Computed values

acetylacetone (enol) adsorbed on amorphous Si3N4 with 4.3 F and 4.3 NH per nm², coverage 0.86 per nm², intact
functional: RPBE-D3//r²SCAN+rVV10
remark: not checked against measurements; one small patch, and a learned potential made the glass; the surface is metastable, as it has a lower form
ΔE_ads (negative means binding): -0.77 eV

6-atom Co nanocluster on the clean (101̄0) face of wurtzite-type ZnO, lowest form found, unreacted with the surface
functional: r²SCAN+rVV10
remark: this method missed its lab check; a larger cell may hold a lower, longer shape; rests on an intact structure that is metastable against reacting with the surface; the flat form isn't level
energy gain per atom on clustering of isolated adatoms (positive if clustering is favourable): 0.88 eV
reaction energy for cluster(N) → cluster(N−1) + isolated adatom, all adsorbed: 1.32 eV
per-atom atomization energy of the supported cluster, to free atoms and the bare surface: 3.36 eV
reaction energy for dissociation into adsorbed fragments of 4 and 2 atoms: 1.64 eV
reaction energy for dissociation into adsorbed fragments of 3 and 3 atoms: 1.74 eV

polar orthorhombic (Pca21) Hf0.5Zr0.5O2 with Sr on 6.25% of the cation sites and compensating vacancies on 3.12% of the O sites, (111) film at -2% biaxial strain, one quasi-random Hf15Zr15Sr2O62 cell, uniform polarization reversal with oxygen crossing the cation planes, through Pbcm
functional: r2SCAN meta-GGA
remark: not checked against measurements
switching barrier Eb: 128.8 meV per formula unit
energy difference between the reversed and initial states at fixed dopant positions: 2.8 meV per formula unit
half the switched polarization along c: 63.5 μC cm⁻²

GaN (101̄0) slab, F-capped at every top Ga and H-capped at every top N, with 1.0 HF/nm² adsorbed, 0.99 nm² cell
functional: r²SCAN+rVV10
mean net atomic charge (Bader) of added F with 1 H neighbours: -0.77 e
average F-H distance for added F with 1 bonded H neighbors: 0.946 angstrom

amorphous In-Zn oxide (In:Zn = 1:3), O atom (bonded to 1 In and 3 Zn; to 1 In and 2 Zn without the defect; 2.77 Å from the defect) at an O vacancy holding one H (charge -1; as H on metal; the missing O was bonded to 1 In and 3 Zn; nearest metals Zn at 1.9 Å, Zn at 2.1 Å, Zn at 2.1 Å, In at 2.2 Å and Zn at 3.1 Å)
functional: r2SCAN meta-GGA
remark: not checked against measurements; a learned potential made the glass; it may ionize in a larger cell; metals trap two of the electrons, and in HSE06 such forms are almost never as stable as charge +1; without the cell's charged background, about 0.2 eV higher per unit of positive charge; with the core hole its sign may differ
ΔEB(O 1s, initial state) with respect to the pristine-film O average: 0.09 eV
initial-state O 1s core-level binding energy shift relative to the same atom in the defect-free structure: 0.58 eV

O vacancy holding one H in amorphous In-Si oxide (In:Si = 14:1), Fermi level at the conduction band minimum, against ½O2 and ½H2
functional: HSE06 (relaxed in HSE06)
remark: a learned potential made the glass; not checked against measurements
standard deviation of the defect formation energy across sites (q = +1): 0.50 eV

zinc-blende AlP (F-43m), Re on Al's site
functional: HSE06 hybrid DFT
zero-phonon transition energy for electron capture by the q = +1 defect: 1.35 eV
relaxation energy for electron capture in charge state +1: 0.13 eV
PL peak position for radiative electron capture by the +1 charge state: 1.22 eV
emission linewidth at room temperature for electron capture by the +1 charge state: 0.19 eV

clean hexagonal La₂O₃(0001), B atom (in B2H6; bonded to 4 H, and to La of the surface) of reacted B2H6 (rearranged), coverage 0.83 per nm²
functional: PBEsol ΔSCF on r²SCAN+rVV10 geometries
remark: not checked against measurements; other products may be lower; a little less sure, as it converged slowly
ΔBE(B 1s) vs. B bonded to 4 H and B in B₂H₆(g): -3.92 eV

amorphous gallium zinc oxide with an atomic Ga:Zn ratio of 5:1, O atom (bonded to 3 Ga; 3.19 Å from the defect) at an O vacancy holding two H (charge 0; as two H on metals; the missing O was bonded to 3 Ga; nearest metals Ga at 1.7 Å, Ga at 1.9 Å, Ga at 2.1 Å, Zn at 2.9 Å and Ga at 3.0 Å)
functional: r2SCAN meta-GGA
remark: not checked against measurements; a learned potential made the glass; with the core hole its sign may differ
ΔEB(O 1s, initial state) with respect to the pristine-film O average: 0.44 eV
initial-state O 1s core-level binding energy shift relative to the same atom in the defect-free structure: -0.33 eV

Ge–N bond breaking by HF₂⁻(aq) in the GeF₃-NHGe(OH)₃ cluster model of an oxidized Ge nitride surface, 3 further explicit waters, etchant at 1 mol/L, associative path
functional: LC-ωPBE-D3(BJ)/SMD//B3LYP-D4
remark: this method missed its lab check; in ωB97M-V/SMD it lies below a neighboring minimum, so is no barrier from that side
G(TS2, 3 H transfers) − G(separated reactants) at 25 °C: -20.2 kJ/mol

amorphous indium gallium zinc oxide with an atomic ratio of In:Ga:Zn = 3:1:1, In atom (bonded to 6 O at 2.13 to 2.22 Å), defect-free, quenched sample 7
functional: LAK on r²SCAN geometries
remark: such values missed their lab check, which had only other elements; a learned potential made the glass
C_Q(¹¹⁵In): -57 MHz

gas-phase ligand exchange Ga(CH3)3 + Si(CH3)3(N(CH3)2) → Ga(N(CH3)2)(CH3)2 + Si(CH3)4
functional: ωB97M-V//ωB97X-D3(BJ)
Eckart tunneling coefficient of the highest-lying transition state at 100 °C: 1
Eckart tunneling coefficient of the highest-lying transition state at 200 °C: 1
Eckart tunneling coefficient of the highest-lying transition state at 300 °C: 1
Eckart tunneling coefficient of the highest-lying transition state at 400 °C: 1

ordered Mg₀.₅Zn₀.₅O (Pmc2₁), Ru interstitial, an ordered alloy
functional: DD-RSH-CAM
nearest-neighbour Ru–O distance, charge state +5: 1.85 angstrom
nearest-neighbour Ru–O distance, charge state +4: 1.88 angstrom
nearest-neighbour Ru–O distance, charge state +3: 2.01 angstrom
nearest-neighbour Ru–O distance, charge state +2: 2.14 angstrom
nearest-neighbour Ru–O distance, charge state +1: 1.91 angstrom
nearest-neighbour Ru–O distance, charge state 0: 1.90 angstrom

a-InGaZnO₄ (cooling rate 3 K/ps), O atom (bonded to 2 Ga and 1 Zn; 3.14 Å from the defect) at an O vacancy holding one H (charge -1; as H on metal; the missing O was bonded to 1 In, 1 Ga and 1 Zn; nearest metals Zn at 1.7 Å, In at 2.0 Å, Ga at 2.6 Å, Ga at 3.4 Å and Ga at 3.6 Å)
functional: r2SCAN meta-GGA
remark: not checked against measurements; a learned potential made the glass; metals trap two of the electrons, and in HSE06 such forms are almost never as stable as charge +1; without the cell's charged background, about 0.2 eV higher per unit of positive charge; with the core hole its sign may differ
ΔEB(O 1s, initial state) with respect to the pristine-film O average: -0.07 eV
initial-state O 1s core-level binding energy shift relative to the same atom in the defect-free structure: -0.17 eV

SiO₂/4H-SiC(112̄0) stack, C atom (bonded to 4 Si at 1.85 to 1.94 Å; 3.1 Å from the defect's centre; 3.8 Å into the 4H-SiC from the interface) at a C vacancy (charge +2; 6.9 Å into the 4H-SiC from the interface) in a stack
functional: HSE06 ΔSCF
remark: atoms' shifts narrowly missed their lab check; one small model of the interface
change in the same atom's C 1s binding energy on introducing the defect: 0.94 eV

Si(100)-(2×1):H, one H per surface dimer atom, reaction Si-H* + Ni(iPr-amd)2 → Si-Ni(iPr-amd)* + HiPr-amd (ligand exchange on a hydrogen-ended surface; iPr-amd = N,N'-diisopropylacetamidinato), 1.18 nm² cell
functional: RPBE//r²SCAN+rVV10
remark: not checked against measurements; a lower path may exist; a spin crossing wasn't calculated; crowded by its periodic images
activation energy from the adsorbed state: 1.93 eV
transition state energy with respect to the isolated reactants: 2.70 eV
reverse barrier from the adsorbed products: 1.12 eV

the reaction SiH4* + F* → SiH3* + HF* on Si-terminated IrSi(011) (axes b < a < c) precovered with 5.1 F per nm², 1.57 nm² cell
functional: rev-vdW-DF2
remark: this method missed its lab check on clean surfaces' barriers; an adsorbed state may be short-lived; it may split as it lands; the surface itself rearranges; the layer rearranges into a higher form than its reference, and a lower one may exist; the barrier may be too high, as the path starts above the reactants' lowest state; DFT didn't follow the whole path
transition-state energy relative to the separately adsorbed reactants: 0.97 eV

Al(CH₃)₂Cl* ⟶ Al(CH₃)Cl* + CH₃* on Al/Ni-terminated NiAl(110) with a prior CH₃ areal density of 7.5 per nm², 0.94 nm² cell
functional: rev-vdW-DF2
remark: this method missed its lab check on clean surfaces' barriers; an adsorbed state may be short-lived; the layer has a lower arrangement that the search missed; the barrier may be far too high, as the path may not begin at the reactant's lowest pose; the saddle has no imaginary mode on a rigid slab; the layer rearranges into a higher form than its reference, and a lower one may exist
transition-state energy relative to the adsorbed reactant: 1.07 eV

amorphous indium gallium zinc oxide with an atomic ratio of In:Ga:Zn = 2:1:1, O atom (bonded to 2 In, 1 Ga and 1 Zn; to 3 In, 1 Ga and 1 Zn without the defect; 2.70 Å from the defect) at an O vacancy holding two H (charge 0; as two H on metals; the missing O was bonded to 1 In, 2 Ga and 1 Zn; nearest metals Ga at 1.7 Å, Zn at 1.8 Å, In at 2.2 Å, Ga at 3.1 Å and In at 3.7 Å)
functional: HSE06 on r²SCAN geometries
remark: such values missed their lab check; a learned potential made the glass
nuclear quadrupole coupling constant C_Q of ¹⁷O: 3.23 MHz

crystalline YF₃ (Pnma), etch reaction YF3(s) + 2 HI(g) → YFI2(g) + 2 HF(g)
functional: ωB97M-V//r²SCAN+rVV10
remark: only r2SCAN+rVV10 has a lab check's verdict
ΔE_overall per atom removed: 4.94 eV

periclase (magnesia), Ga–vacancy defect pair (Ga_Mg–Vac_Mg), charge +1, spin 1, about C2v symmetry, nucleus: Mg with 6 O at 2.04 to 2.15 Å, 2.15 Å from the atom with the most spin, mean of 4 alike
functional: DD-PBE0 on HSE06 geometries
magnesium-25 quadrupole coupling constant eQV_zz/h: 3.96 MHz
N↑ − N↓ in the atom's Voronoi cell: -0.005 electrons

4-atom Zn cluster on hydroxylated monoclinic HfO₂(1̄11), with 2.3 terminal OH and 2.3 bridging OH per nm², unreacted with the surface
functional: DFT (PBEsol)
remark: the same calculation in r2SCAN+rVV10 missed its lab check
relative energy of the upright or heaped isomer with respect to the flat-lying isomer: -0.36 eV

isolated Fe adatom at the B-type step (triangular microfacet) on Hf(0001)
functional: r²SCAN+rVV10
remark: this method missed its lab check on metal adatoms; the adatom is metastable, as it's lower once it enters or rearranges the surface; functionals disagree on its spin; the slab's magnetism may be an artefact
energy change on adsorbing a free atom at the step's foot (negative if bound): -4.609 eV

reaction Ta((CH3)3CN)(N(CH3)2)2(NH2)* → Ta((CH3)3CN)(HN(CH3)2)(N(CH3)2)(NH)* on N-terminated ε-TaN(10-11)
functional: rev-vdW-DF2
remark: this method puts whole depositions too far uphill
surface reaction energy ΔE, each adsorbate in its own cell: 0.08 eV